DFT results

crystal  case  theory  remark  energy of mixing from CdTiCl6 and CdTiBr6 as such sheets [meV/atom]
BrCdCl5Ti  sheet  DFT-PBE  doubtful: the cell and its end members may not have kept one structure  -1.339